Simulation summary

With r2SCAN, we obtain for the (100) face of Sc2HfGe2 (P4/mbm, no. 127) (7.1 Å film) a density of states within about 0.2 eV of the Fermi level of 1.385 states/eV per atom.

Calculations on Yb2Ni4SnPb (P4/mmm, no. 123) with AM05 (remark: doubtful) yield a density of states within about 0.4 eV of the Fermi level of 0.651 states/eV per atom.